Calculated properties

PBEsol gives the (100) face of monoclinic Sn2Cu3Pd4 (C2/m, monoclinic) (8.0 Å thin film) a surface energy of 1.5 J/m².